harmonic transition-state theory on r2SCAN+rVV10//rev-vdW-DF2 run on Al(CH3)I2* → Al(CH3)I* + I* on the Al-terminated Al3Ta(110) surface (remark: the same calculation in rev-vdW-DF2 missed its lab check on barriers) finished: lg(k_fwd/s⁻¹) at 200 °C = 8.7, lg(k_fwd/s⁻¹) at 300 °C = 9.4, lg(k_fwd/s⁻¹) at 400 °C = 9.9, 300 °C reverse rate constant per site at unit coverages, log10(k/s⁻¹) = 11.4, common logarithm of the reaction probability per molecule striking the surface from the gas at 300 °C = 0.0
r2SCAN on r2SCAN+rVV10 geometries run on AlN(0001), with NH2 on three in four of the top Al atoms and NH3 on the rest, intact adsorbed MoO2Cl2, coverage 1.00 per nm² (remark: the slab has an unscreened polarization field) finished: E_vac(with adsorbate) − E_vac(without adsorbate) = 1.51 eV
harmonic transition-state theory on optB88-vdW//rev-vdW-DF2 run on Ni–ring bond cleavage in adsorbed Ni(cyclo[C(CHCH3)CHCHCHCH]) on Ni(111), giving Ni* and cyclo[C(CHCH3)CHCHCHCH]* (remark: the same calculation in rev-vdW-DF2 missed its lab check on barriers) finished: lg(k_fwd/s⁻¹) at 200 °C = 9.0, lg(k_fwd/s⁻¹) at 300 °C = 9.6, lg(k_fwd/s⁻¹) at 400 °C = 10.0, 300 °C reverse rate constant per site at unit coverages, log10(k/s⁻¹) = 9.7
r2SCAN run on amorphous InGaZnO4 (quenching rate = 270 K/ps) containing one interstitial H2 molecule, Fermi level at the conduction band minimum, against H2 gas (remark: a learned potential made the glass; not checked against measurements) finished: standard deviation of the formation energy of intact H2 over void-adjacent sites in charge state 0 = 0.13 eV
r2SCAN+rVV10 run on clean Si(001)-(2×1) surface, reaction SiH4(g) → SiH3* + H* (dissociative adsorption; SiH3 goes to the As atom and H to the Si atom) at the two atoms of one dimer (bare Si and bare As), 2.36 nm² cell finished: change in activation energy on including ZPE, with the adsorbed state as the initial state = -0.01 eV, change in the transition-state energy on including ZPE, versus separated reactants = 0.02 eV, ZPE correction to the adsorption energy of the unreacted adsorbed state = 0.03 eV, difference in zero-point energy between the product and the separated reactants (product minus reactants) = 0.06 eV
r2SCAN+rVV10 run on clean Cu(111), reaction Si(nPr)Cl3 → SiC3H7Cl2* + Cl* (Si(nPr)Cl3 = trichloro(propyl)silane), 0.88 nm² cell finished: Si–Cl separation at the saddle point for the bond that breaks = 2.19 Å, TS imaginary frequency (lower bound) = 172 cm^-1
r2SCAN+rVV10 run on amorphous Al2O3 with 7.2 OH per nm², MoCl5 adsorbed on a full inhibitor layer of 1,3-diisopropylimidazol-2-ylidene (bound by IiPr → IiPr*; 0.9 per nm²), 1.11 nm² cell (remark: one patch of a glass that a learned potential made; the slab has a lower form) finished: minimum interatomic distance between Cl of the adsorbed molecule and H of the substrate surface = 2.28 Å, minimum interatomic distance between Mo of the adsorbed molecule and O of the substrate surface = 2.03 Å, elevation of the precursor's Mo above the highest non-hydrogen atom of the undisturbed layer = -1.5 Å, net molecular charge in the adsorbed state (Bader partitioning) = -0.25 e
DD-PBE0 on r2SCAN geometries run on excess In atom in non-crystalline Si3N4, charge +2, Fermi level at mid-gap, mean over cells' lowest sites (remark: not checked against measurements; a learned potential made the glass; the guest binds to a flaw of the glass in some cells; the glass settled further in some cells) finished: solution energy referenced to the isolated In atom = 0.28 eV
rev-vdW-DF2//r2SCAN+rVV10 run on fluorinated β-Ga2O3(010) with 11.6 F/nm², ligand transfer F* + Al(CH3)3 → CH3* + AlF(CH3)2, which hands CH3 to a top Ga atom (originally bonded to 3 F and 2 O; already with 2 CH3 in place of as many F; already 2.8 Å from its original site), 1.37 nm² cell (remark: not checked against measurements; a surface atom is also pulled from its site; the surface is metastable, as it has a lower form) finished: final-state energy before desorption, relative to the separated reactants = -1.24 eV
PBEsol run on Rh [Fm-3m], Mo on Rh's site (remark: this method missed its lab check) finished: relaxation volume = 1.5 Å³, slope of the defect formation energy versus biaxial strain in the (111) plane (tensile positive) = -41 meV/%, dE_f/dε (uniaxial stress ∥ [100], tensile ε > 0) = -11 meV/%
r2SCAN-D4//PBE0-D3(BJ) run on gas-phase reaction Si(CH3)3(OCH(CH2N(CH3)2)(CH3)) → Si(CH3)3(OCH(CH2NCH3)(CH3)) + CH3 (remark: not checked against measurements) finished: Δ_rH(298 K) = 284.2 kJ/mol
HSE06-D3(BJ)//r2SCAN+rVV10 run on amorphous TiO2 with 4.1 OH/nm², reaction O-H* + HfCl4 → O-HfCl3* + HCl at a full inhibitor layer of pyridine (bound by pyridine + H* → C5H6N*; 1.4 per nm²), 1.46 nm² cell (remark: not checked against measurements; from a constrained structure, not a true saddle; includes a rearrangement of the surface; one patch of a glass that a learned potential made; the reference layer relaxed to a lower form) finished: transition-state level, with the zero of energy at the separated reactants = -1.37 eV, ΔE‡ (from the adsorbed state) = 0.36 eV, transition-state energy difference between the inhibited and uninhibited surfaces (inhibited − uninhibited, each at its best site) = 0.30 eV
ωB97M(2)//PBE0-D3(BJ) run on gas-phase reaction GeMe3(NMe2) → GeMe2(NMe2) + Me finished: bond dissociation enthalpy, ΔH_298 = 329.1 kJ/mol
CCSD(T)//ωB97X-D3(BJ) run on SiH2Cl + HCl abstraction channel of the gas-phase H + SiH2Cl2 reaction (remark: the same calculation in ωB97M-V missed its lab check on activation energies; part of the path wasn't followed, so the barrier may be higher) finished: activation enthalpy ΔH‡ at 298 K for the doublet pathway from isolated reactants = 53.8 kJ/mol
r2SCAN-D4//ωB97X-D3(BJ) run on gas-phase dissociative ionization e⁻ + GaCl2(NMe2) → GaCl2 + NMe2⁺ + 2 e⁻ (remark: not checked against measurements; a ground state's spin is unsure; the ion is taken intact, though it has a lower isomer) finished: thermodynamic energy threshold E_thr at 0 K = 11.51 eV
r2SCAN run on Ti5Si3 [P63/mcm, no. 193], substitutional Zn on the Ti site, the lowest of the inequivalent sites, rich limits set by the pure elements or spontaneous vacancies, ignoring other compounds (remark: not checked against measurements) finished: dissolution energy of Zn from bulk Zn (Ti-rich) = 1.83 eV, dissolution energy of Zn from bulk Zn (Si-rich) = 0.53 eV
ωB97M-V/C-PCM//B3LYP-D4 with no outer waters and a literature proton hydration energy run on the aqueous half-reaction [MoOF(OH)2(H2O)2] + e⁻ ⇌ [MoF(OH)4(H2O)]⁻ (remark: the same calculation in ωB97M-V/SMD missed its lab check) finished: standard electrode potential vs SHE = -0.62 V
r2SCAN + Boltzmann transport with a constant mean free path run on LaPdPb [P-62m, no. 189], r2SCAN structure (remark: this method missed its lab check; the bands' parts of the mean Hall coefficient nearly cancel, so unequal scattering could change even its sign; so anisotropic that a polycrystal's value can lie far from the mean) finished: initial slope dρ_H/dB of the ordinary Hall resistivity for B ∥ a at 295 K (negative if electron-like) = 4.32 ×10⁻¹⁰ m³/C, 295 K low-field ordinary Hall coefficient (B along c, electrons negative, holes positive) = -24.6 ×10⁻¹⁰ m³/C, directionally averaged low-field Hall coefficient R_0 at T = 295 K = -5.33 ×10⁻¹⁰ m³/C
HSE06-D3(BJ)//r2SCAN+rVV10 run on amorphous HfO2 slab terminated by 6.7 F per nm², reaction aniline → NHPh* + H* (by N-H scission), 1.19 nm² cell (remark: not checked against measurements; one patch of a glass that a learned potential made; the slab has a lower form) finished: reaction energy from the separated reactants to the adsorbed products = -0.43 eV
r2SCAN run on rutile SnO2 [P42/mnm], V on Sn's site, charge +1 finished: nearest-neighbor V–O distance (4 O atoms) = 1.90 Å, V–O stretching force constant for the 4 nearest O neighbors = 3.3 eV/Å², vanadium–oxygen separation for the 5th to 6th closest neighbouring oxygen atoms = 1.95 Å, V–O stretching force constant for the 5th to 6th nearest O atoms = 1.0 eV/Å²
r2SCAN run on surface monovacancy on (111)-oriented bcc Mo, ideal cut (remark: this method missed its lab check on pure metals' adatoms; this ideal face wouldn't be stable in equilibrium) finished: E_m = 1.54 eV, activation energy of diffusion, formation plus migration = 2.21 eV
r2SCAN+rVV10 run on coincidence interface of Rh(111) with Al-terminated α-Al2O3(0001), matched at 3:1 surface cells, rotated by 30°, Al2O3 strained by -2.2% and -2.2% (remark: not checked against measurements; an idealized interface) finished: cleavage energy within the Rh, with the interfacial Rh layer remaining attached = 5.29 J m⁻²
harmonic transition-state theory on RPBE//rev-vdW-DF2 run on the reaction SiFI2* → SiI2* + F* on Si-terminated tetragonal WSi2(112) (remark: the surface itself rearranges) finished: lg(k_fwd/s⁻¹) at 200 °C = 3.9, lg(k_fwd/s⁻¹) at 300 °C = 5.4, lg(k_fwd/s⁻¹) at 400 °C = 6.5
HSE06 on r2SCAN geometries run on heavily doped β-Ga2O3 (C2/m) in which Zr occupies 2.5% of the Ga positions (N_Zr = 9.5×10²⁰ cm⁻³), periodic array of neutral dopants, site beside 6 O, at the undoped r2SCAN lattice, no spin-orbit coupling (remark: not checked against measurements) finished: cell volume times rms matrix element of the dopant potential between conduction states separated by 0.67 Å⁻¹ and lying 1.19 eV from the band edge = 17 eV Å³